Calculated properties

beta-gallia (C2/m, No. 12), Zr_Ga–Be_Ga pair, charge +1, spin 1/2, on the Ga site with 4 O at a mean 1.84 Å and the Ga site with 6 O at a mean 2.00 Å, about C1 symmetry, nucleus: O with 1 Be at 1.87 Å and 2 Ga at 2.11 Å, with the most spin by DFT-HSE06 → isotropic ¹⁷O hyperfine constant A_iso -52.6 MHz, electron–nuclear dipolar coupling constant T for ¹⁷O (A∥ = A_iso + 2T) -133 MHz, eQV_zz/h at the ¹⁷O nucleus -14.2 MHz, electric field gradient asymmetry parameter 0.08, Voronoi spin population of the atom 0.914 electrons, Ns↑ − Ns↓ in the atom's PAW sphere 0.013 electrons
(Dy, F) co-doped anatase TiO2 (1 Dy_Ti + 1 F_O in 16 f.u.), stress-free Pm cell, most stable ordering found, in the frame of the ideal anatase cell with a ≤ b by PBEsol on r²SCAN+rVV10 geometries (remark: not checked against measurements; functionals give different space groups) → mean Z*aa(O) -3.06 e, mean Born effective charge Z*bb of O -3.22 e, mean oxygen Born dynamical charge along c -2.81 e, mean Z*aa(F) -3.50 e, mean Born effective charge Z*bb of F -0.87 e, mean fluorine Born dynamical charge along c -0.94 e
uncovered (110) face of tungsten, band of the skeletal bend at C bonded to two C, N and two W (mixed with the symmetric W-C stretch of C bonded to two C, N and two W; the 3rd highest in wavenumber of 3 such; one mode per cell) at the reacting site after the step aniline → NHPh* + H* (aniline dissociates at a bond to H), 1.1 nm² supercell by r²SCAN+rVV10 (remark: such values missed their lab check in r2SCAN+rVV10; the product may have lower forms) → harmonic frequency 351 cm-1, harmonic wavenumber after deuteration (H → D) 341 cm-1
surface reaction Ru(acac)3(ads) → Ru(acac)2(ads) + acac(ads) on Ru(0001) at an initial Zn coverage of 15.7 nm⁻², 1.59 nm² cell, acac: acetylacetonate by r²SCAN+rVV10//rev-vdW-DF2 (remark: the same calculation in rev-vdW-DF2 missed its lab check on clean surfaces' barriers; DFT didn't follow the whole path; it binds differently on the clean surface; the clean surface's value is doubtful) → ΔEa,app (covered − clean), with gas-phase reference states 3.15 eV